Simulation summary

compound, symmetry, case, theory, remark, result
tetragonal ZnRu3Si2, "P4/mmm, no. 123", -, PET-MAD-S 1.6 (machine-learned potential), -, bulk modulus 212 GPa
(010) orthorhombic IrAsTe surface, "Pca21, no. 29", 12.3 Å film, DFT (r2SCAN), -, surface energy per unit area 0.91 J/m^2
orthorhombic CuYCaSTe2, "Cmcm, no. 63", "point defect Na_{Ca}, 1 in 6", PET-OMat-S (machine-learned potential), -, substitution energy E_sub 1.57 eV
(10-10) hexagonal Al2Ag3Au3 surface, "P-62m, no. 189", 18.8 Å film, DFT (PBEsol), -, mean nearest-neighbour distance 2.701 Å; separation of the film's two opposite outermost atomic planes 17.25 Å; closest atom–atom distance 2.572 Å
(001) monoclinic Ni5Pt2Fe2 surface, "C2/m, no. 12", 12.5 Å film, r²SCAN+rVV10, -, WF 5.14 eV
hexagonal OsZrAs, "P-62m, no. 189", -, PET-OMAD-S (machine-learned potential), -, average volume per atom 16.3 Å³ per atom
Ta4Rh5In, P4/mmm, "(110) surface, 4.1 Å film", r²SCAN+rVV10+SOC, -, DOS within ~0.2 eV of EF 0.761 states/eV per atom
tetragonal ZnMoNb2, "P4/mmm, no. 123", -, hybrid DFT (HSE06), -, DOS within ~0.4 eV of EF 0.396 states/eV per atom
monoclinic Zn2Mg7Ca3, "C2/m, no. 12", "neutral point defect V_{Mg} (6-fold site), 36-atom cell, from the pure elements", DFT-LDA, doubtful: it includes the strain energy of another functional's geometry, defect formation energy 1.18 eV
PtCoGe, -, "(010) film, about 9 Å thick (on the ordered crystal's own axes), with Ir for the outermost Co", HISS, -, DOS within ~0.2 eV of EF 0.339 states/eV per atom
monoclinic In6YLa5, "C2/m, no. 12", "neutral point defect V_{La} (site 1 of 3), 24-atom cell", DFT-LDA, -, DOS within ~0.4 eV of EF 0.889 states/eV per atom
(11-20) rhombohedral CrKSeTe surface, "R3m, no. 160", 5.9 Å film, hybrid DFT (HSE06), -, WF 3.88 eV
Sr4Zn2AlSi5, P-6m2, "Ga substituting for Zn, 1 in 6", DFT (r2SCAN), "doubtful: the cells may differ in a second way, such as a distortion that only some of them made, so their differences needn't come from the stated change", DOS within ~0.4 eV of EF 0.343 states/eV per atom
tetragonal ZnPt5Co4, "P4/mmm, no. 123", -, MACE-MPA-0 (machine-learned potential), -, average volume per atom 13.7 Å³ per atom
triclinic Ag3Cu3O2, "P1, no. 1", -, BEEF-vdW, -, calculated E_gap 0.00 eV
hafnium diselenide (HfSe2), -, "point defect Cl_{Se} in a sheet, 1 in 32", DFT-LDA, -, WF 5.20 eV
monoclinic CrCuGeS4, "C2/m, no. 12", "neutral point defect Ge_{S} (next to 1 Cr, 1 Cu and 2 Ge), 28-atom cell", PBEsol+U, "doubtful: the moment doesn't fit the electron count, so bands are partly filled on this k-mesh", calculated HOMO-LUMO gap 0.000 eV
cubic CdPb3S4, "Pm-3m, no. 221", -, DFT (r2SCAN), -, formation energy per atom -0.63 eV atom⁻¹
Hf6CuZn5, Immm, "(001) surface, 6.9 Å film", r²SCAN+SOC, -, WF 4.43 eV
(100) orthorhombic Al5P2AsSb2 surface, "Imm2, no. 44", 6.1 Å film, HISS+SOC, -, CBM depth below vacuum 4.91 eV
Cd4S3Se, C2/m, -, DFT (r2SCAN), -, average volume per atom 20.9 Å³ per atom
HgMnO3, R-3, "neutral Mn-on-Hg antisite, 30-atom cell", LDA+U, -, net spin magnetic moment per cell 5 μ_B; largest atomic spin magnetic moment 4.634 μ_B
(101) tetragonal MoGeSi surface, "P4/nmm, no. 129", 12.4 Å film, optB88-vdW, doubtful: it includes the strain energy of another functional's geometry, surface energy per unit area 2.06 J/m^2
InMn2GaO6, R3, -, hybrid DFT (HSE06), -, calculated HOMO-LUMO gap 1.436 eV; largest atomic spin magnetic moment 4.255 μ_B